Computed values

bare α-Al2O3(0001), ordered monolayer of the amine C4H11N (R-NH2 → RNH2*, R = butyl), 5.11 molecules per nm², 1 per cell / optB88-vdW on rev-vdW-DF2 geometries (remark: this kind of calculation missed its lab check; such changes were mostly too negative) / work function change upon coating (vacuum level shift, no band bending): -3.71 eV
bare anatase TiO2(101), ordered monolayer of the carboxylic acid C5H10O2 (R-COOH → RCOO* + H*, R = butyl, H* on a surface anion), 3.45 molecules per nm², 2 per cell / BEEF-vdW on rev-vdW-DF2 geometries (remark: this kind of calculation missed its lab check; such changes were mostly too negative) / work function change upon coating (vacuum level shift, no band bending): -1.17 eV
unmodified copper (100), ordered monolayer of the phosphonic acid C12H27O3P (R-PO(OH)2 → RPO3* + H2, R = dodecyl), 3.94 molecules per nm², 1 per cell / rev-vdW-DF2 (remark: this kind of calculation missed its lab check; such changes were mostly too negative) / work function shift ΔΦ on coating: -0.08 eV
HfO2(001) (monoclinic, clean surface), ordered monolayer of the phosphonic acid C11H25O4P (R-PO(OH)2 → RPO3H* + H*, R = 11-hydroxyundecyl, H* on a surface anion), 3.79 molecules per nm², 1 per cell / BEEF-vdW on rev-vdW-DF2 geometries (remark: this kind of calculation missed its lab check; such changes were mostly too negative; includes a rearrangement of the surface) / work function change upon coating (vacuum level shift, no band bending): -1.45 eV
bare Mo(110), ordered monolayer of the thiol C11H24OS (R-SH → RS* + ½ H2, R = 11-hydroxyundecyl), 4.09 molecules per nm², 2 per cell / BEEF-vdW on rev-vdW-DF2 geometries (remark: this kind of calculation missed its lab check; such changes were mostly too negative) / work function shift ΔΦ on coating: -2.92 eV
unmodified tungsten (110), ordered monolayer of the phosphonic acid C6H6F9O3P (R-PO(OH)2 → RPO3H* + ½ H2, R = 1H,1H,2H,2H-perfluorohexyl), 3.54 molecules per nm², 1 per cell / rev-vdW-DF2 (remark: this kind of calculation missed its lab check; such changes were mostly too negative) / work function shift ΔΦ on coating: -1.02 eV